First-principles data

h-BN, complex formed by Be at the B position and Si at the B position, at the measured lattice, charge -1, spin 1/2, about C1 symmetry, nucleus: B with 3 N at 1.40 to 1.47 Å, 2.54 Å from the atom with the most spin by HSE06 (remark: this charge is never the stable one; in a test radical the isotropic part was over 25% off the all-electron value) → isotropic ¹¹B hyperfine coupling a -1.28 MHz, axial ¹¹B hyperfine coupling b (A∥ = a + 2b) 1.25 MHz